First-principles data

Calculations on Pd3Ir2NiSi3 (Pm, #6) with WC yield a density of states within about 0.2 eV of the Fermi energy of 0.507 states/eV per atom.
Calculations on Ag2CuSn (P3m1, #156) (at 2.5 GPa) with DFT-LDA (remark: doubtful: the k-mesh, or the interpolation on it, may be too coarse) yield a density of states within about 0.2 eV of the Fermi energy of 0.345 states/eV per atom and a mean Fermi speed of 9.314 10⁵ m/s.
Calculations on AgAlGe (F-43m, #216) with WC yield a density of states within about 0.2 eV of the Fermi energy of 0.236 states/eV per atom and a mean Fermi speed of 8.403 10⁵ m/s.
With DFT (PBE), we obtain for hexagonal close-packed Ni a density of states within about 0.2 eV of the Fermi energy of 2.079 states/eV per atom, a spin polarization near EF of -83.31 %, a G_VRH of 77.65 GPa, a Hill Young's modulus EH of 205.8 GPa, a maximum spin magnetic moment on a single atom of 0.623 μ_B and a ΔE vs. FCC of 25.74 meV atom⁻¹. Experimentally, Ni (fcc, Fm-3m) has a shear modulus of 79 GPa (polycrystal), a Young's modulus of 207 GPa (average) and an ordered moment of 0.6 μB (for Ni, 0 K, neutron diffraction).
Calculations on HfNi2Si2 (I4/mmm) (+2% uniaxial strain along [001], other dimensions held) with DFT (r2SCAN) yield a density of states within about 0.2 eV of the Fermi energy of 0.518 states/eV per atom.
Calculations on Ga2PBi (R3m, #160) with DFT-LDA yield a density of states within about 0.2 eV of the Fermi energy of 0.129 states/eV per atom.
With rSCAN, we obtain for TaWS2Se2 (P3m1, #156) (under biaxial strain of -4.5% in the (0001) plane, other dimensions fixed) a density of states within about 0.2 eV of the Fermi energy of 0.462 states/eV per atom.
Calculations on MoMnAl (I4mm) with DFT (PBEsol) yield a density of states within about 0.2 eV of the Fermi energy of 0.458 states/eV per atom and a mean Fermi speed of 3.404 10⁵ m/s.